| compound | symmetry | method | remark | result |
|---|---|---|---|---|
| Zr4Ti2AgIn | Pm | r²SCAN | - | mean density of states in a window of roughly ±0.4 eV centred on E_F 1.007 states/eV per atom; frequency of the highest optical mode at Γ in the computed cell 271.6 cm-1; mixing enthalpy with respect to Pm-3 Zr6AgIn and Pm-3 Ti6AgIn 30.10 meV/atom |
| trigonal SrAg2Se2 | No. 164 | HSE06 | without LO-TO splitting | top zone-centre optical mode 160 cm-1 |